* RuAsSe (P21): PBEsol me* 0.66 m0
* BaSr2CaSb2O (I4mm): r²SCAN me* 0.24 m0
* In3Ga4P6As (R3m), +3% biaxial strain in the (0001) plane, other dimensions held: PBEsol me* 0.05 m0
* Cu2ZnTiS4 (Pmn21): BLYP me* 1.55 m0
* half-Heusler TiCoAs: SCAN me* 2.54 m0
* C6NH6Br3 (P21/m), -3% biaxial strain in the (001) plane, other dimensions held: r²SCAN+D3(BJ) (remark: doubtful) me* 2.34 m0
* MgZn3S4 (P3m1): PBEsol me* 0.18 m0
* rhombohedral Bi2Te3 (R-3m), +2.4% uniaxial strain along [0001]: rVV10 me* 0.09 m0; vs observed: unstrained Bi2Te3 (tetradymite, R-3m): electron mass = 0.58 m_e (density-of-states)
* W2Mo2Se3Te5 (Cm), at 8 GPa: rev-vdW-DF2 (remark: doubtful) me* 0.40 m0
* SrZnSi2O6 (R-3): PBEsol+D3 me* 0.47 m0
* Ba2SeH2 (I4/mmm), -1.6% uniaxial strain along [100]: HSE06 me* 0.47 m0
* C2H10N2Se5 (P21212): r²SCAN+D3(BJ) me* 1.46 m0
* C10H6Cl2N2S2 (P-1): HSE06+D3 me* 1.05 m0
* C4H10Cl2N10Zn (C2/c), at 16 GPa: HISS me* 2.49 m0
* Be2BO3H (R-3c): PBEsol (remark: doubtful) me* 2.93 m0
* AgScS2 (P3m1): r²SCAN me* 0.93 m0